Simulation summary

Calculations on MgCrBO4 in Pnma (evaluated at temperature T = 600 K) with r2SCAN+U yield a median mean free path (MFP) of heat-conducting phonons of 20 nm, a v_median of heat-carrying phonons of 4.9 km s⁻¹ and a median heat-carrier lifetime of 3.8 ps.

Calculations on strontium dialuminate (SrAl4O7) in C2/c (evaluated at temperature T = 300 K) with DFT (r2SCAN) yield a median mean free path (MFP) of heat-conducting phonons of 51 nm, a v_median of heat-carrying phonons of 3.4 km s⁻¹ and a median heat-carrier lifetime of 12 ps.

With DFT (r2SCAN), we obtain for SrBiSbO6 in P-31c (evaluated at temperature T = 300 K) a median mean free path (MFP) of heat-conducting phonons of 45 nm, a v_median of heat-carrying phonons of 2.5 km s⁻¹ and a median heat-carrier lifetime of 16 ps.

Calculations on stillwellite-type LaSiBO5 in P3_1 (evaluated at temperature T = 600 K) with DFT (r2SCAN) yield a median mean free path (MFP) of heat-conducting phonons of 13 nm, a v_median of heat-carrying phonons of 3.2 km s⁻¹ and a median heat-carrier lifetime of 3.4 ps.

With DFT (r2SCAN), we obtain for Zr5Ge3 in P6_3/mcm (evaluated at temperature T = 300 K) a median mean free path (MFP) of heat-conducting phonons of 46 nm, a v_median of heat-carrying phonons of 2.8 km s⁻¹ and a median heat-carrier lifetime of 18 ps.

Calculations on AgCuIn2Te4 in I-42m (evaluated at temperature T = 300 K) with r2SCAN+rVV10 yield a median mean free path (MFP) of heat-conducting phonons of 110 nm, a v_median of heat-carrying phonons of 1.7 km s⁻¹ and a median heat-carrier lifetime of 50 ps.

Calculations on CrB-type scandium monosilicide in Cmcm (evaluated at temperature T = 600 K) with DFT (r2SCAN) yield a median mean free path (MFP) of heat-conducting phonons of 23 nm, a v_median of heat-carrying phonons of 4.1 km s⁻¹ and a median heat-carrier lifetime of 5.2 ps.

Calculations on CaZnSiO4·H2O in Cc (evaluated at temperature T = 300 K) with DFT (r2SCAN) yield a median mean free path (MFP) of heat-conducting phonons of 42 nm, a v_median of heat-carrying phonons of 3.4 km s⁻¹ and a median heat-carrier lifetime of 10 ps.

With r2SCAN+rVV10, we obtain for La3AlCrSe7 in P1 (evaluated at temperature T = 300 K) a median mean free path (MFP) of heat-conducting phonons of 15 nm, a v_median of heat-carrying phonons of 1.9 km s⁻¹ and a median heat-carrier lifetime of 7.1 ps.

Calculations on ZnNi4O5 in C2/m (at 300 K) with r2SCAN+U yield a median mean free path (MFP) of heat-conducting phonons of 120 nm, a v_median of heat-carrying phonons of 3.6 km s⁻¹ and a median heat-carrier lifetime of 29 ps.

Calculations on PtGeS4 in C2/m (evaluated at temperature T = 300 K) with r2SCAN+rVV10 yield a median mean free path (MFP) of heat-conducting phonons of 92 nm, a v_median of heat-carrying phonons of 3.2 km s⁻¹ and a median heat-carrier lifetime of 25 ps.

With r2SCAN+U, we obtain for MgNiCoF6 in P-31c (at 600 K) a median mean free path (MFP) of heat-conducting phonons of 12 nm, a v_median of heat-carrying phonons of 3.1 km s⁻¹ and a median heat-carrier lifetime of 3.6 ps.